r2SCAN+rVV10 predicts that Ga3AlPBi2As (space group Pmm2) (remark: doubtful: it includes the strain energy of another functional's geometry) has an energy of mixing ΔE_mix (reference states: Ga3AlPAs3 and Ga3AlPBi3, both in space group Pmm2) of 57.59 meV per atom.